Computed values

- TiAlN (I-4m2), (100) surface, 6.2 Å film: HSE06 density of states within about 0.2 eV of the Fermi level 0.301 states/eV per atom
- TiTa2Si2 (P4/mbm): optB88-vdW density of states within about 0.2 eV of the Fermi level 0.284 states/eV per atom
- WPt12 (Im-3, cubic), (001) facet, 11.1 Å film: HSE06 density of states within about 0.2 eV of the Fermi level 0.745 states/eV per atom
- TiNbAlN (P-6m2), (11-20) surface, 6.0 Å film: r²SCAN density of states within about 0.2 eV of the Fermi level 0.582 states/eV per atom
- La4AgZn2Al (R-3m): r²SCAN density of states within about 0.2 eV of the Fermi level 0.945 states/eV per atom
- Zr3W3N4 (C2), (100) surface, 3.9 Å film: HSE12s density of states within about 0.2 eV of the Fermi level 0.479 states/eV per atom
- PtZn3, (100) film, about 8 Å thick, with Pd for the outermost Pt: TM (remark: doubtful) density of states within about 0.2 eV of the Fermi level 0.285 states/eV per atom
- BaRh2GaAs (I4mm, tetragonal), (100) facet, 6.3 Å film: HSE06 density of states within about 0.2 eV of the Fermi level 0.580 states/eV per atom
- IrNiCu4 (P4/mmm, tetragonal): r²SCAN density of states within about 0.2 eV of the Fermi level 0.742 states/eV per atom
- Zr2PdH2 (I4/mmm), (100) surface, 6.3 Å film: r2SCAN+D3(BJ)-ATM density of states within about 0.2 eV of the Fermi level 0.644 states/eV per atom
- SrCd2Ge2 (I4/mmm, tetragonal): LDA density of states within about 0.2 eV of the Fermi level 0.405 states/eV per atom
- Hf2NiP (P2_1/m, monoclinic): LDA density of states within about 0.2 eV of the Fermi level 0.615 states/eV per atom
- Nb2Sn3 (Cmce, orthorhombic), (110) facet, 11.2 Å film: WC density of states within about 0.2 eV of the Fermi level 0.563 states/eV per atom
- Sr2AlO4 (I4/mmm), (100) surface, 9.4 Å film: HSE06 density of states within about 0.2 eV of the Fermi level 0.571 states/eV per atom
- Ti2WSi2, (101) film, about 11 Å thick (on the ordered crystal's own axes), with Zr for the outermost Ti: PBEsol density of states within about 0.2 eV of the Fermi level 0.524 states/eV per atom
- SrIr2Si2 (P4/nmm, tetragonal), (100) facet, 4.1 Å film: HSE06 (remark: doubtful) density of states within about 0.2 eV of the Fermi level 0.282 states/eV per atom
- ordered Hf0.5Zr0.5B2 (P6/mmm, hexagonal): WC density of states within about 0.2 eV of the Fermi level 0.109 states/eV per atom
- Sc4Au2AgGa (R-3m, rhombohedral): r²SCAN density of states within about 0.2 eV of the Fermi level 0.641 states/eV per atom
- VPd2Ag (P4/mmm, tetragonal), (110) facet, 5.9 Å film: PBEsol density of states within about 0.2 eV of the Fermi level 0.936 states/eV per atom
- Ca3AgIn2 (P4/mmm, tetragonal): r2SCAN+SOC (remark: doubtful) density of states within about 0.2 eV of the Fermi level 0.481 states/eV per atom
- Ti2ZnN MAX phase, (10-10) facet, 7.8 Å film: PBEsol density of states within about 0.2 eV of the Fermi level 0.849 states/eV per atom
- MnPt2Sn4 (R-3m, rhombohedral), (10-11) facet, 11.1 Å film: HSE06 density of states within about 0.2 eV of the Fermi level 0.336 states/eV per atom, largest spin moment on one atom 4.414 μB
- LaIrAs2, thin (11-20)-oriented layer, about 10 Å thick (on the ordered crystal's own axes): PBEsol+SOC density of states within about 0.2 eV of the Fermi level 0.479 states/eV per atom
- nickel monosilicide, thin (001)-oriented layer, about 11 Å thick: LDA density of states within about 0.2 eV of the Fermi level 0.369 states/eV per atom